DFT results

cubic thallium iridate (space group Fd-3m), neutral O vacancy defect by r2SCAN => change in total cell magnetization due to one vacancy -2.93 μ_B
hexagonal Sr3CoN3 (space group P6_3/m), neutral N vacancy defect by r2SCAN => change in total cell magnetization due to one vacancy 1 μ_B
trigonal KNbTeO6 (space group P312), neutral O vacancy defect by r2SCAN => change in total cell magnetization due to one vacancy 0.00 μ_B
triclinic NiCr3Ru4(BO3)8 (space group P1), neutral O vacancy defect by r2SCAN => change in total cell magnetization due to one vacancy -1.16 μ_B
Si7C7H9 (space group C2/m), neutral Si vacancy by r2SCAN => change in total cell magnetization due to one vacancy 0.00 μ_B
cubic Ba7Ta8O24 (space group Pm-3m), neutral O vacancy defect by r2SCAN => change in total cell magnetization due to one vacancy 0.00 μ_B
orthorhombic Pb2HfO6 (space group Pbcn), neutral O vacancy defect by r2SCAN => change in total cell magnetization due to one vacancy 0.00 μ_B
tetragonal Ag2PbBeS4 (space group I-4), neutral Ag vacancy defect by r2SCAN+rVV10 => change in total cell magnetization due to one vacancy 0.00 μ_B
hexagonal TiNiRh2 (space group P6_3/mmc), neutral Ti vacancy defect by r2SCAN => change in total cell magnetization due to one vacancy 0.79 μ_B
Ca2FeAlO6 (space group P21/c), neutral O vacancy by r2SCAN => change in total cell magnetization due to one vacancy 1.99 μ_B
Sr2HoOsO6 (space group I4/m), neutral O vacancy by r2SCAN (remark: 4f moments left out) => change in total cell magnetization due to one vacancy 0.00 μ_B
triclinic MgAl3PTe4 (space group P1), neutral Mg vacancy defect by r2SCAN => change in total cell magnetization due to one vacancy 2 μ_B